Relaxed structures from a DFT study of a Ga vacancy near the interface of SiO2 on the polar faces of Al0.25Ga0.75N

They can include metastable forms and reference structures, such as a clean host or a free molecule. Learned potentials proposed many of the starting structures, and made any amorphous part.

A periodic cell (Al20Ga58H6N75O73Si33, charge +2, net moment 1 μB), relaxed in r2SCAN:
265
Lattice="11.4786 0 0 -0.4415 11.4701 0 0.8757 -0.6175 24.9292" pbc="T T T"
N 2.317 8.826 0.421
N 8.528 7.184 0.502
N 4.635 11.064 0.572
N 9.433 4.161 0.691
N 3.334 5.703 0.729
N 0.195 6.43 0.697
N 5.436 7.94 0.677
N 7.242 1.919 0.835
N 1.06 3.378 0.846
N 6.298 4.96 0.786
N 7.792 10.328 0.838
N 1.882 0.397 0.857
N 10.382 1.124 0.92
N 4.156 2.689 0.894
N 10.764 9.554 0.85
Ga 10.333 7.704 1.238
Ga 4.101 9.308 1.216
Ga 6.805 0.099 1.34
Ga 3.749 0.846 1.295
Ga 11.193 4.688 1.347
Ga 8.101 5.425 1.311
Ga 1.947 7.025 1.265
Ga 7.241 8.524 1.315
Al 1.065 10.05 1.282
Ga 9.033 2.391 1.406
Ga 2.809 3.955 1.432
Al 5.034 6.203 1.415
Al 9.496 10.851 1.435
Al 0.602 1.645 1.456
Ga 5.928 3.188 1.45
N 2.002 7.013 3.25
N 10.303 7.719 3.218
N 4.127 9.231 3.213
N 1.127 9.981 3.195
N 6.791 0.099 3.288
N 3.745 0.86 3.265
N 0.645 1.641 3.318
N 8.995 2.407 3.346
N 11.201 4.685 3.286
N 8.069 5.456 3.273
N 5.027 6.229 3.292
N 7.181 8.488 3.263
N 9.464 10.798 3.305
N 5.929 3.217 3.371
N 2.835 3.994 3.357
Ga 1.971 0.329 3.875
Ga 10.345 1.124 3.934
Ga 4.151 2.654 3.939
Ga 9.429 4.202 3.931
Al 6.338 4.977 3.918
Al 3.282 5.746 3.916
Ga 0.196 6.476 3.869
Ga 8.544 7.235 3.899
Al 5.441 7.998 3.873
Al 2.404 8.762 3.884
Ga 10.808 9.511 3.854
Ga 7.681 10.291 3.909
Ga 4.592 11.029 3.913
Ga 7.226 1.885 3.958
Ga 1.058 3.427 3.951
N 1.963 0.343 5.821
N 6.341 4.976 5.81
N 3.255 5.756 5.816
N 0.214 6.446 5.841
N 5.431 8.029 5.779
N 2.425 8.741 5.813
N 10.8 9.526 5.8
N 10.342 1.114 5.869
N 7.211 1.846 5.898
N 4.14 2.651 5.878
N 1.02 3.443 5.881
N 9.472 4.213 5.873
N 8.549 7.254 5.877
N 7.648 10.321 5.866
N 4.622 11.01 5.882
Al 1.952 6.985 6.424
Ga 10.343 7.75 6.415
Al 6.786 0.094 6.486
Ga 3.723 0.843 6.481
Ga 0.641 1.621 6.479
Ga 9.002 2.396 6.459
Ga 5.917 3.189 6.491
Ga 2.805 3.957 6.46
Al 11.212 4.695 6.455
Ga 8.103 5.461 6.482
Ga 5.03 6.249 6.508
Ga 7.193 8.521 6.465
Al 4.16 9.26 6.459
Ga 1.081 10.039 6.459
Ga 9.456 10.784 6.451
N 11.211 4.664 8.345
N 1.963 6.959 8.328
N 10.575 7.86 8.33
N 6.782 0.117 8.389
N 3.697 0.887 8.436
N 0.674 1.575 8.425
N 9 2.374 8.382
N 5.878 3.221 8.447
N 2.83 3.916 8.397
N 7.987 5.202 8.4
N 6.968 8.648 8.4
N 4.19 9.237 8.379
N 1.101 10.111 8.429
N 9.464 10.769 8.394
N 5.072 6.245 8.513
Ga 2.388 8.76 8.94
Ga 10.34 1.103 8.994
Ga 7.227 1.918 9.042
Al 4.129 2.668 8.954
Ga 9.476 4.136 9.046
Ga 0.178 6.424 8.982
Ga 7.7 10.323 9.043
Ga 4.581 11.049 9.047
Al 1.99 0.38 9.071
Ga 1.06 3.38 9.055
Ga 3.285 5.675 9.053
Ga 10.819 9.603 9.133
Al 6.276 4.936 9.18
Al 5.379 7.987 9.207
N 4.103 2.729 10.787
N 10.319 1.112 10.895
N 9.457 4.097 10.944
N 0.185 6.484 10.894
N 2.377 8.687 10.871
N 2.017 0.398 11.017
N 7.272 1.921 10.991
N 1.006 3.308 11
N 3.222 5.719 11.035
N 7.718 10.291 10.95
N 4.551 11.026 11.034
N 6.319 4.927 11.115
N 10.855 9.593 11.114
Al 1.906 6.956 11.236
N 5.348 8.074 11.172
N 8.573 7.24 11.355
Ga 6.807 0.121 11.545
Ga 3.826 1.01 11.553
Al 0.569 1.534 11.587
Al 9.042 2.359 11.58
Ga 5.827 3.071 11.607
Ga 11.217 4.666 11.555
Ga 1.214 10.069 11.632
Ga 9.451 10.837 11.607
Ga 2.766 3.886 11.672
Ga 8.16 5.352 11.683
Ga 7.197 8.572 11.735
Al 3.952 9.346 11.679
Ga 4.984 6.207 11.841
Ga 10.414 7.756 11.78
O 5.048 1.954 13.041
O 2.647 9.78 13.107
O 11.726 0.92 13.195
H 2.808 3.784 13.189
O 6.966 -0.018 13.315
O 9.342 2.128 13.266
O 11.365 5.157 13.284
H 10.643 7.875 13.3
O 8.663 5.184 13.402
O 7.481 8.937 13.501
O 5 6.011 13.654
O 9.094 11.03 13.758
Si 10.316 1.074 13.989
Si 7.491 10.434 14.079
Si 10.059 5.22 14.216
O 3.268 7.694 14.551
Si 5.176 2.265 14.659
Si 2.985 9.274 14.674
O 6.363 3.393 14.769
O 4.384 10.034 14.881
Si 4.124 6.36 14.966
O 3.704 2.728 15.139
O 2.969 5.244 15.239
O 10.045 6.557 15.162
O 10.14 3.994 15.251
O 10.635 1.45 15.521
O 5.559 1.007 15.582
O 6.896 10.498 15.591
O 1.136 3.245 15.691
Si 2.667 3.761 15.823
O 1.863 9.519 15.805
O 7.717 5.583 15.891
Si 5.337 10.907 15.858
Si 11.058 2.951 16.041
Si 7.092 4.067 16.069
O 5.007 6.606 16.342
Si 8.903 6.668 16.289
O 8.582 8.263 16.513
O 10.881 9.62 16.624
O 8.108 3.007 16.748
O 5.883 4.279 17.134
Si 0.927 9.355 17.138
Si 9.432 9.381 17.34
O 4.816 10.524 17.333
O 2.96 3.797 17.391
O 10.603 3.062 17.601
O 8.596 10.748 17.619
Si 5.561 5.777 17.665
O 9.435 6.183 17.745
O 1.045 7.896 17.876
Si 9.042 2.966 18.087
O 1.389 10.484 18.224
O 6.892 6.284 18.494
Si 3.107 4.626 18.746
O 4.364 5.651 18.736
O 9.827 8.891 18.841
Si 5.322 -0.443 18.865
Si 8.431 0.043 18.938
O 8.861 1.587 18.886
Si 8.401 5.777 18.927
O 4.423 0.905 19.047
O 1.802 5.546 18.992
O 6.847 -0.032 19.105
O 8.546 4.165 19.073
Si 1.354 7.073 19.261
Si 1.609 -0.385 19.722
O 1.981 1.186 19.82
O 3.358 3.438 19.807
O 4.42 9.78 19.816
Si 3.46 1.841 19.969
O 2.561 7.854 20.007
Si 9.882 9.829 20.172
O 11.126 10.851 20.172
O 8.88 6.472 20.308
O 11.55 6.917 20.258
O 8.579 10.763 20.254
Si 3.22 9.146 20.707
O 2.107 10.323 20.806
Si 10.165 7.133 21.042
O 9.972 8.717 21.325
O 4.095 1.756 21.457
O 5.894 -0.236 22.043
O 3.619 8.714 22.243
Si 5.071 1.06 22.472
O 10.149 6.483 22.571
O 6.288 1.948 23.143
O 6.114 8.618 23.129
O 1.607 7.243 23.205
O 5.428 4.015 23.333
O 8.901 4.177 23.344
O 11.565 4.22 23.278
O 10.178 1.908 23.407
O 2.82 4.607 23.354
O 7.431 6.207 23.419
O 1.538 0.867 23.491
O 4.784 6.476 23.471
Si 2.674 8.374 23.535
Ga 6.015 10.356 23.536
O 8.196 -0.573 23.562
O 8.674 8.308 23.584
O 10.333 10.326 23.605
O 4.114 0.492 23.682
Ga 1.261 5.519 23.672
Si 9.027 6.747 23.695
O 1.898 9.812 23.685
Si 10.276 3.452 23.807
Ga 7.167 4.202 23.777
Si 6.164 7.238 23.842
Ga 11.27 0.575 23.867
Si 4.254 4.99 23.875
Si 2.661 -0.113 24.031
Si 8.861 9.846 23.994
H 8.133 1.272 24.74
H 1.961 2.751 24.749
H 5.1 2.127 24.809
H 11.586 9.031 24.759

A periodic cell (Al20Ga58H6N75O73Si33, charge -1, net moment 2 μB), relaxed in r2SCAN:
265
Lattice="11.4786 0 0 -0.4415 11.4701 0 0.8757 -0.6175 24.9292" pbc="T T T"
N 2.298 8.835 0.438
N 8.497 7.174 0.481
N 4.626 11.058 0.581
N 9.405 4.152 0.671
N 6.244 4.888 0.737
N 3.296 5.71 0.713
N 0.162 6.441 0.698
N 5.423 7.928 0.681
N 1.037 3.388 0.841
N 10.758 9.563 0.834
N 7.787 10.323 0.829
N 1.88 0.41 0.858
N 10.377 1.131 0.918
N 7.228 1.899 0.859
N 4.136 2.691 0.948
Ga 10.296 7.71 1.235
Ga 4.095 9.295 1.22
Ga 3.746 0.844 1.315
Ga 11.155 4.694 1.34
Ga 8.034 5.403 1.256
Ga 1.922 7.026 1.272
Ga 7.224 8.512 1.309
Al 1.054 10.061 1.287
Ga 6.795 0.082 1.354
Ga 9.016 2.39 1.408
Ga 2.788 3.969 1.431
Al 5.021 6.167 1.375
Al 9.488 10.853 1.433
Al 0.595 1.653 1.46
Ga 5.914 3.165 1.5
N 8.039 5.449 3.232
N 1.978 7.013 3.248
N 10.28 7.721 3.202
N 7.165 8.484 3.249
N 4.109 9.225 3.216
N 1.109 9.982 3.194
N 6.779 0.089 3.297
N 3.732 0.852 3.282
N 0.631 1.643 3.317
N 8.979 2.405 3.344
N 11.173 4.688 3.275
N 5.01 6.215 3.268
N 9.448 10.799 3.297
N 5.915 3.204 3.406
N 2.812 3.996 3.358
Ga 1.954 0.327 3.884
Ga 10.328 1.124 3.937
Ga 9.395 4.213 3.935
Al 6.326 4.976 3.927
Al 3.266 5.748 3.914
Ga 0.166 6.48 3.884
Ga 8.524 7.219 3.902
Al 5.428 7.984 3.863
Al 2.385 8.757 3.889
Ga 10.784 9.502 3.864
Ga 7.669 10.275 3.916
Ga 4.58 11.019 3.924
Ga 7.216 1.875 3.977
Ga 4.129 2.654 3.951
Ga 1.032 3.437 3.952
N 1.948 0.342 5.822
N 6.328 4.976 5.807
N 3.236 5.756 5.812
N 0.196 6.445 5.835
N 8.535 7.247 5.842
N 5.418 8.023 5.765
N 2.409 8.735 5.812
N 10.781 9.527 5.791
N 10.325 1.118 5.864
N 7.199 1.841 5.907
N 4.122 2.647 5.883
N 1 3.444 5.877
N 9.451 4.22 5.865
N 7.634 10.313 5.863
N 4.609 11.004 5.887
Al 1.924 6.977 6.44
Ga 9.443 10.781 6.45
Al 6.78 0.085 6.491
Ga 3.709 0.84 6.483
Ga 0.623 1.624 6.476
Ga 8.991 2.413 6.471
Ga 5.908 3.198 6.502
Ga 2.787 3.957 6.458
Al 11.185 4.703 6.46
Ga 5.021 6.243 6.503
Ga 10.311 7.753 6.505
Ga 7.198 8.493 6.479
Al 4.152 9.246 6.456
Ga 1.056 10.03 6.462
Ga 8.088 5.48 6.579
N 11.192 4.665 8.342
N 1.957 6.942 8.343
N 6.776 0.109 8.388
N 3.687 0.878 8.438
N 0.664 1.58 8.419
N 8.998 2.372 8.386
N 2.813 3.904 8.393
N 7.986 5.297 8.443
N 10.423 7.828 8.363
N 6.975 8.622 8.39
N 4.179 9.224 8.371
N 1.099 10.123 8.421
N 9.458 10.776 8.388
N 5.844 3.201 8.451
N 5.061 6.229 8.498
Al 4.115 2.663 8.947
Ga 0.074 6.482 8.938
Ga 2.37 8.755 8.902
Al 1.971 0.375 9.045
Ga 10.325 1.104 8.973
Ga 7.222 1.922 9.018
Ga 1.028 3.399 9.036
Ga 9.401 4.202 9.014
Ga 3.285 5.667 9.023
Ga 10.79 9.508 9.048
Ga 7.697 10.282 9.01
Ga 4.578 11.033 9.024
Al 6.338 4.943 9.127
Al 5.4 7.971 9.171
N 4.084 2.716 10.787
N 2.369 8.687 10.848
N 10.314 1.111 10.886
N 9.447 4.088 10.934
N 0.17 6.473 10.874
N 7.703 10.283 10.933
N 1.998 0.388 11.004
N 7.265 1.913 10.978
N 1 3.303 10.989
N 3.219 5.709 11.021
N 4.546 11.015 11.025
N 6.309 4.915 11.106
Al 1.893 6.944 11.137
N 10.844 9.576 11.074
N 5.343 8.066 11.158
N 8.56 7.23 11.376
Ga 6.804 0.116 11.525
Ga 3.807 0.988 11.501
Ga 11.202 4.668 11.514
Ga 1.183 10.047 11.549
Ga 9.452 10.819 11.51
Al 0.56 1.537 11.569
Al 9.033 2.361 11.559
Ga 5.822 3.072 11.572
Ga 2.752 3.887 11.657
Ga 8.154 5.348 11.657
Ga 10.406 7.745 11.742
Ga 7.196 8.559 11.713
Al 3.946 9.328 11.656
Ga 4.981 6.196 11.807
O 5.072 1.974 13.042
O 2.7 9.737 13.112
O 11.728 0.954 13.194
H 2.798 3.791 13.179
O 6.966 -0.017 13.305
O 9.324 2.127 13.257
O 11.351 5.112 13.267
H 10.669 7.879 13.259
O 8.643 5.159 13.402
O 7.47 8.943 13.492
O 4.983 6.036 13.643
O 9.096 11.033 13.784
Si 10.307 1.074 13.967
Si 7.503 10.442 14.06
Si 10.046 5.204 14.187
Si 5.199 2.272 14.645
O 3.275 7.699 14.657
Si 3.017 9.283 14.683
O 6.373 3.413 14.785
O 4.406 10.047 14.923
Si 4.141 6.359 14.975
O 3.724 2.717 15.148
O 10.049 6.551 15.137
O 10.148 4.011 15.27
O 2.994 5.235 15.269
O 10.634 1.458 15.506
O 5.594 1.027 15.587
O 6.926 10.512 15.587
O 1.152 3.241 15.701
Si 2.688 3.748 15.83
O 1.893 9.564 15.819
O 7.731 5.589 15.911
Si 5.374 10.928 15.869
Si 11.068 2.949 16.027
Si 7.114 4.068 16.077
O 5.047 6.583 16.346
Si 8.932 6.67 16.278
O 8.631 8.27 16.524
O 10.922 9.658 16.647
O 8.13 3.004 16.753
O 5.921 4.264 17.166
Si 0.973 9.4 17.158
O 2.983 3.769 17.401
Si 9.474 9.394 17.351
O 4.882 10.565 17.359
O 10.626 3.046 17.598
O 8.621 10.75 17.639
Si 5.587 5.765 17.673
O 9.465 6.182 17.733
O 1.077 7.939 17.905
Si 9.067 2.964 18.087
O 1.44 10.54 18.238
O 6.917 6.284 18.5
O 4.384 5.639 18.736
Si 3.129 4.608 18.75
O 9.879 8.909 18.849
Si 5.369 -0.455 18.909
O 8.874 1.591 18.896
Si 8.432 5.786 18.92
Si 8.472 0.038 18.969
O 1.822 5.54 18.958
O 4.485 0.897 19.11
O 8.582 4.173 19.071
O 6.898 -0.069 19.173
Si 1.382 7.066 19.266
Si 1.686 -0.371 19.763
O 3.386 3.438 19.824
O 4.447 9.731 19.795
O 2.102 1.178 19.97
O 2.608 7.81 20.009
Si 3.585 1.857 20.081
Si 9.957 9.84 20.186
O 11.186 10.879 20.173
O 8.907 6.507 20.28
O 11.578 6.884 20.26
O 8.655 10.774 20.276
Si 3.268 9.103 20.721
O 2.139 10.259 20.812
Si 10.193 7.124 21.056
O 10.066 8.718 21.323
O 4.352 1.89 21.496
O 5.79 -0.268 22.081
O 3.648 8.652 22.238
Si 5.257 1.151 22.59
O 10.107 6.454 22.558
O 6.155 8.631 23.15
O 5.352 4.171 23.229
O 1.557 7.311 23.231
O 11.484 4.279 23.268
O 2.76 4.702 23.329
O 6.46 1.927 23.357
O 10.215 1.914 23.359
O 8.784 4.092 23.363
O 7.406 6.253 23.389
O 8.209 -0.567 23.548
O 1.557 0.874 23.48
O 4.69 6.598 23.529
Ga 6.023 10.368 23.529
O 8.745 8.33 23.553
Si 2.701 8.377 23.551
O 10.343 10.352 23.598
O 4.136 0.654 23.728
Ga 7.025 3.71 23.728
Ga 1.196 5.57 23.681
Si 8.962 6.744 23.676
O 2.013 9.864 23.656
Si 10.215 3.457 23.786
Si 4.21 5.067 23.845
Si 6.156 7.232 23.836
Ga 11.291 0.592 23.875
Si 2.723 -0.057 24.03
Si 8.873 9.857 23.99
H 1.944 2.76 24.746
H 11.581 9.036 24.743
H 8.067 1.252 24.763
H 5.098 2.117 24.864

A periodic cell (Al20Ga58H6N75O73Si33, net moment 3 μB), relaxed in r2SCAN:
265
Lattice="11.4786 0 0 -0.4415 11.4701 0 0.8757 -0.6175 24.9292" pbc="T T T"
N 2.301 8.832 0.443
N 8.497 7.169 0.483
N 4.627 11.056 0.582
N 9.407 4.148 0.679
N 6.244 4.886 0.743
N 3.297 5.709 0.718
N 0.164 6.439 0.702
N 5.424 7.926 0.682
N 1.04 3.386 0.844
N 10.759 9.558 0.839
N 7.788 10.319 0.836
N 1.884 0.409 0.862
N 10.379 1.127 0.923
N 7.23 1.897 0.862
N 4.138 2.689 0.951
Ga 8.035 5.399 1.249
Ga 10.297 7.707 1.227
Ga 4.097 9.294 1.214
Ga 6.796 0.078 1.347
Ga 3.749 0.841 1.309
Ga 11.159 4.691 1.334
Ga 1.924 7.025 1.266
Ga 7.223 8.509 1.301
Al 1.057 10.06 1.28
Ga 9.018 2.385 1.403
Ga 2.791 3.967 1.427
Al 5.023 6.167 1.373
Al 9.49 10.85 1.43
Al 0.598 1.65 1.456
Ga 5.915 3.162 1.497
N 8.042 5.446 3.238
N 10.282 7.719 3.206
N 4.112 9.224 3.218
N 1.11 9.981 3.196
N 6.781 0.086 3.298
N 3.734 0.851 3.284
N 0.634 1.641 3.319
N 8.981 2.401 3.346
N 11.178 4.685 3.278
N 5.012 6.215 3.272
N 1.98 7.011 3.253
N 7.166 8.483 3.251
N 9.451 10.795 3.301
N 5.917 3.202 3.41
N 2.815 3.994 3.361
Ga 1.957 0.325 3.877
Ga 10.332 1.121 3.93
Ga 4.13 2.65 3.945
Ga 1.038 3.432 3.946
Ga 9.401 4.206 3.918
Al 6.325 4.974 3.915
Al 3.269 5.747 3.908
Ga 0.171 6.478 3.868
Ga 8.522 7.221 3.883
Al 5.429 7.985 3.86
Al 2.389 8.758 3.883
Ga 10.789 9.502 3.855
Ga 7.67 10.274 3.91
Ga 4.582 11.017 3.919
Ga 7.217 1.87 3.968
N 1.949 0.339 5.824
N 6.331 4.976 5.809
N 3.24 5.756 5.813
N 0.196 6.445 5.838
N 8.534 7.248 5.843
N 5.421 8.023 5.77
N 2.411 8.737 5.813
N 10.783 9.521 5.797
N 10.329 1.114 5.865
N 7.201 1.839 5.907
N 4.125 2.648 5.886
N 1.004 3.442 5.878
N 9.455 4.215 5.863
N 7.637 10.312 5.864
N 4.611 11.005 5.888
Al 11.193 4.698 6.449
Al 1.93 6.981 6.425
Ga 9.442 10.78 6.447
Al 6.779 0.084 6.488
Ga 3.711 0.837 6.479
Ga 0.627 1.621 6.473
Ga 8.992 2.402 6.457
Ga 5.909 3.191 6.489
Ga 2.79 3.957 6.454
Ga 8.094 5.475 6.503
Ga 5.02 6.248 6.5
Ga 10.312 7.746 6.452
Ga 7.191 8.503 6.485
Al 4.152 9.25 6.455
Ga 1.061 10.03 6.457
N 11.201 4.661 8.339
N 1.946 6.951 8.332
N 10.462 7.827 8.344
N 6.776 0.114 8.389
N 3.687 0.883 8.438
N 0.664 1.577 8.42
N 8.995 2.378 8.379
N 5.866 3.222 8.447
N 2.82 3.912 8.393
N 7.992 5.247 8.406
N 7 8.607 8.402
N 4.177 9.229 8.375
N 1.084 10.108 8.425
N 9.453 10.774 8.389
N 5.06 6.241 8.504
Al 4.122 2.668 8.943
Ga 2.375 8.757 8.919
Ga 10.327 1.101 8.979
Ga 7.221 1.916 9.026
Ga 1.045 3.387 9.04
Ga 9.45 4.161 9.028
Ga 3.278 5.676 9.033
Ga 0.117 6.451 8.955
Ga 7.69 10.283 9.018
Ga 4.577 11.038 9.03
Al 1.973 0.372 9.052
Ga 10.785 9.547 9.085
Al 6.296 4.95 9.157
Al 5.407 7.988 9.176
N 4.093 2.724 10.781
N 10.314 1.114 10.887
N 9.45 4.095 10.935
N 0.175 6.479 10.878
N 2.369 8.688 10.86
N 7.706 10.29 10.937
N 2.004 0.392 11.006
N 7.267 1.92 10.981
N 1.002 3.306 10.99
N 3.218 5.716 11.024
N 4.546 11.022 11.027
N 6.314 4.927 11.108
N 10.844 9.585 11.088
Al 1.895 6.951 11.184
N 5.345 8.074 11.162
N 8.566 7.236 11.356
Ga 6.805 0.119 11.53
Ga 3.814 1 11.517
Ga 11.21 4.668 11.53
Al 0.563 1.536 11.572
Al 9.035 2.362 11.566
Ga 5.824 3.074 11.585
Ga 1.194 10.057 11.588
Ga 9.446 10.83 11.552
Ga 2.758 3.888 11.659
Ga 8.159 5.357 11.671
Ga 7.199 8.567 11.715
Al 3.948 9.338 11.664
Ga 4.98 6.209 11.82
Ga 10.405 7.752 11.76
O 5.063 1.973 13.037
O 2.673 9.763 13.111
O 11.729 0.942 13.19
H 2.802 3.788 13.179
O 6.968 -0.012 13.306
O 9.335 2.133 13.259
O 11.361 5.13 13.271
H 10.675 7.879 13.274
O 8.657 5.161 13.4
O 7.476 8.945 13.491
O 4.986 6.025 13.645
O 9.096 11.036 13.764
Si 10.313 1.077 13.973
Si 7.498 10.442 14.065
Si 10.056 5.21 14.198
Si 5.193 2.276 14.647
O 3.273 7.703 14.605
Si 3.007 9.286 14.681
O 6.374 3.411 14.771
O 4.403 10.047 14.902
Si 4.131 6.363 14.97
O 3.719 2.729 15.138
O 10.051 6.556 15.14
O 10.153 4.007 15.264
O 2.98 5.243 15.256
O 10.637 1.456 15.509
O 5.583 1.025 15.579
O 6.916 10.512 15.586
O 1.15 3.241 15.703
Si 2.684 3.756 15.831
O 1.897 9.553 15.826
O 7.728 5.597 15.893
Si 5.361 10.926 15.867
Si 11.068 2.949 16.036
Si 7.108 4.077 16.066
O 5.027 6.598 16.341
Si 8.926 6.676 16.279
O 8.63 8.276 16.518
O 10.925 9.653 16.642
O 8.124 3.015 16.744
O 5.907 4.278 17.142
Si 0.971 9.394 17.167
Si 9.477 9.397 17.349
O 4.854 10.561 17.349
O 2.986 3.779 17.397
O 10.615 3.048 17.6
O 8.628 10.756 17.628
Si 5.576 5.775 17.666
O 9.456 6.181 17.73
O 1.076 7.932 17.907
Si 9.053 2.969 18.085
O 1.435 10.535 18.244
O 6.909 6.291 18.486
O 4.379 5.644 18.735
Si 3.127 4.61 18.754
O 9.879 8.911 18.847
Si 5.36 -0.461 18.903
O 8.856 1.593 18.887
Si 8.42 5.789 18.918
Si 8.467 0.037 18.958
O 1.817 5.536 18.965
O 6.893 -0.086 19.148
O 4.484 0.895 19.112
O 8.566 4.176 19.068
Si 1.377 7.062 19.271
Si 1.682 -0.373 19.769
O 3.387 3.436 19.821
O 4.441 9.727 19.791
O 2.1 1.176 19.973
O 2.6 7.806 20.016
Si 3.584 1.855 20.081
Si 9.951 9.842 20.186
O 11.183 10.878 20.182
O 8.896 6.509 20.278
O 11.569 6.885 20.261
O 8.649 10.777 20.268
Si 3.264 9.102 20.72
O 2.136 10.258 20.819
Si 10.183 7.125 21.051
O 10.049 8.719 21.323
O 4.348 1.89 21.5
O 5.796 -0.264 22.075
O 3.648 8.654 22.24
Si 5.258 1.152 22.589
O 10.103 6.451 22.554
O 5.353 4.17 23.233
O 1.557 7.309 23.237
O 6.155 8.63 23.152
O 11.486 4.274 23.277
O 2.759 4.696 23.337
O 6.459 1.925 23.364
O 10.209 1.909 23.371
O 8.786 4.096 23.375
O 7.404 6.247 23.392
O 1.56 0.874 23.488
O 4.687 6.598 23.534
Si 2.703 8.375 23.549
Ga 6.025 10.368 23.519
O 8.212 -0.569 23.557
O 8.742 8.323 23.563
O 10.347 10.344 23.61
O 4.141 0.646 23.731
Ga 7.026 3.707 23.724
Ga 1.197 5.568 23.677
Si 8.961 6.736 23.673
O 2.01 9.859 23.668
Si 10.216 3.454 23.79
Si 4.21 5.065 23.845
Si 6.155 7.23 23.834
Ga 11.293 0.587 23.872
Si 2.726 -0.06 24.031
Si 8.874 9.852 23.992
H 1.947 2.757 24.748
H 11.582 9.034 24.747
H 8.068 1.251 24.766
H 5.103 2.115 24.866
